Calculated properties

formula  system  theory  remark  Arrhenius activation energy of the reaction from the adsorbed state (400 °C) [eV]  log10 of the rate constant of the reaction from the adsorbed state in s⁻¹ (400 °C)  log10 of the reverse rate constant in s⁻¹ (400 °C)  Arrhenius activation energy of desorption of the gaseous product (400 °C) [eV]  log10 of the rate constant of desorption of the gaseous product in s⁻¹ (400 °C)  log10 of the reaction probability per collision (400 °C)
amorphous SiO₂ with 4.1 OH per 100 Å² of surface  reaction O-H* + MoO2Cl2 → O-MoO2Cl* + HCl at a full inhibitor layer of benzotriazole (bound by benzotriazole + OH* → C6H4N3* + H2O; 2.1 per nm²), less one molecule per cell,, cell footprint 1.45 nm², gas pressure set to 10 Pa  transition-state theory on HSE06-D3(BJ)//r²SCAN+rVV10  not checked against measurements; one patch of a glass that a learned potential made; the reference layer relaxed to a lower form; the slab has a lower form; with estimated vibrations  1.03  5.5  10.0  0.31  13.0  -5.8